First-principles data

Q: What does r²SCAN molecular dynamics give for the recoil ejection of CuCl from the surface of (111)-oriented copper with 6.1 × 10¹⁴ chlorine atoms/cm² added to its bare surface (single trajectory, E_recoil = 6.766 eV, whole-group kick of CuCl (shared ligands counted) outward along the surface normal, 9 Cu-Cu + 2 Cl-Cu anchoring bonds, Cu depth 1.86 Å below the highest atom, 0.66 nm² cell at 0 K)?
A: The normal kinetic energy of CuCl at 125.63 fs is 2.47 eV, the normal kinetic energy of CuCl at 147.58 fs is 2.11 eV, the normal kinetic energy of CuCl at 176.81 fs is 1.62 eV, the normal kinetic energy of CuCl at 203.26 fs is 1.11 eV, the normal kinetic energy of CuCl at 243.45 fs is 0.67 eV and the normal kinetic energy of CuCl at 292.35 fs is 0.48 eV.